Calculated properties

GW (G0W0@LDA) run on ZrPtSi (F-43m), -1.5% biaxial strain in the (001) plane, other dimensions held finished: calculated direct band gap = 2.501 eV